formula & case & functional & remark & result \\
\hline
gaseous AlMe2(OPh) & name: dimethyl(phenoxo)aluminium & G0W0@ωB97X-D3(BJ)//ωB97X-D3(BJ) & not checked against measurements & binding energy of occupied level 20 (counted from the highest, with levels of like energy grouped) 23.2 eV; binding energy of occupied level 21 (counted from the highest, with levels of like energy grouped) 26.1 eV; binding energy of occupied level 22 (counted from the highest, with levels of like energy grouped) 30.9 eV \\
gaseous Mg(OH)(hfac) & name: (hexafluoroacetylacetonato)(hydroxo)magnesium & G0W0@ωB97X-D3(BJ)//ωB97X-D3(BJ) & not checked against measurements & binding energy of occupied level 20 (counted from the highest, with levels of like energy grouped) 24.2 eV; binding energy of occupied level 21 (counted from the highest, with levels of like energy grouped) 25.1 eV; binding energy of occupied level 22 (counted from the highest, with levels of like energy grouped) 26.1 eV; binding energy of occupied level 23 (counted from the highest, with levels of like energy grouped) 29.2 eV; binding energy of occupied level 24 (counted from the highest, with levels of like energy grouped) 33.3 eV; binding energy of occupied level 25 (counted from the highest, with levels of like energy grouped) 38.6 eV \\